First-principles data

With DFT (LDA), we obtain for tetragonal CaSb<sub>2</sub>O<sub>4</sub> in I4/mmm, no. 139 an average electron effective mass of 0.32 m_0.
With DFT-PBEsol, we obtain for monoclinic K<sub>2</sub>Li<sub>2</sub>HfTe<sub>4</sub> in C2/m, no. 12 (remark: doubtful) an average electron effective mass of 0.25 m_0.
Calculations on monoclinic Al<sub>2</sub>Si<sub>2</sub>O<sub>7</sub> in P2<sub>1</sub>/c, no. 14 with vdW-DF-cx yield an average electron effective mass of 0.43 m_0.
Calculations on delafossite LaCuO<sub>2</sub> in R-3m, no. 166 with MGGAC yield an average electron effective mass of 0.73 m_0.